Q: What does HSE06 with spin-orbit coupling where it matters, at 300 K give for Zn3BeTe4 [P-43m]?
A: The hole density-of-states effective mass (HSE06) is 0.77 m₀.

Q: What does r²SCAN give for the YNiO3 (010) surface [Pnma]?
A: The specific surface energy is 1.52 J m⁻².

Q: What does r²SCAN give for ScCu6Si2 [P-3m1]?
A: The average volume per atom is 13.2 Å³/atom.

Task: estimate the r²SCAN result for CaLaHg6 [P-6m2].
Answer: RMS Fermi velocity v_F,rms 5.58 10⁵ m/s, plasma energy along the a direction 4.52 eV, ħω_p,b 4.52 eV and intraband plasma frequency for c-axis polarisation 4.39 eV

Task: estimate the r²SCAN+rVV10 result for Te4O9 [R-3].
Answer: shear modulus μ 30 GPa and Young modulus 76 GPa

Q: What does r²SCAN give for CaCo2Si2 [I4/mmm]?
A: The average volume per atom is 14.8 Å³/atom.

Task: estimate the PBE0, of the electrons alone, at long wavelengths result for Na2MgHf(PO4)2(SO4) [Cc].
Answer: n_max − n_min 0.012 and index of refraction (n) 1.569

Q: What does r²SCAN give for V-phase Ti4Ni4Si7?
A: The plasma frequency anisotropy ω_p,mid/ω_p,max along the principal axes is 0.72, the planar-surface α_s is 46 %, the visible light transmittance of a film 10 nm thick is 25 %, the LSPR quality factor −ε′/ε″ (λ = 633 nm) is 0.00, the R(633 nm) is 52 % and the reflectance contrast between polarisations at 633 nm is 6 points.

Q: What does r²SCAN give for La4TaN5 [I4]?
A: The formation energy is -1.50 eV/atom.

Q: What does r²SCAN give for L12 FeNi3?
A: The bulk modulus is 211 GPa.

Task: estimate the PBEsol+U, on the structure from r²SCAN+U result for Ag2NiMnO4 [P2/m].
Answer: high-frequency dielectric constant 10.05

Task: estimate the r²SCAN result for Ti2PtGa [I4/mmm].
Answer: shear modulus μ 54 GPa and Young modulus 147 GPa